Computed values

HSE06 predicts that MgCdZn$_2$S$_4$ (I-42m, no. 121) (+2.25% biaxial strain in the (001) plane) has a theoretical band gap of 3.06 eV.
PBEsol+SOC gives NiGaSi2O6 (R3) a density of states within about 0.2 eV of the Fermi level of 0.509 states/eV per atom, a largest spin moment on one atom of 1.001 μB and a largest orbital moment on one atom, in size of 0.195 μB.
PBEsol gives ZrIr2Co (P4/mmm) (-2.4% biaxial strain in the (100) plane) a volume of 14.0 Å³/atom.
r2SCAN gives ZrTiMoN$_3$ (I4mm, no. 107) a formation energy of -1.38 eV/atom.
PBEsol+U predicts that BaSrZrTiO$_6$ (F-43m, no. 216) (+4.5% uniaxial strain along [001]) (remark: doubtful) has a hole mass (harmonic mean over directions) of 1.254 m_e.
PBEsol gives MnIrPt$_6$ (I4/mmm, no. 139) (+1.2% biaxial strain in the (001) plane) a volume of 14.8 Å³/atom.
r2SCAN predicts that Nb$_3$Sb$_2$ (R-3m, no. 166) (at 2 GPa) has a change in volume of -1.502 %.
HSE06 predicts that NpSi$_3$ (P4/mmm, no. 123) (+0.8% biaxial strain in the (001) plane) has a theoretical band gap of 0.00 eV.
PBEsol gives Ta$_2$MnPd$_9$ (I4/mmm, no. 139) (+1.2% uniaxial strain along [100]) (remark: not the ground state) a volume of 14.9 Å³/atom.
SevenNet-0+D3(BJ) (machine-learned potential) predicts that α-CO has a volume of 23.8 Å³/atom.
rVV10 predicts that rhombohedral BN has an electron effective mass of 0.52 m_e.
HSE06 gives CsScSe$_2$ (Immm, no. 71) (at 8 GPa) a theoretical band gap of 2.09 eV.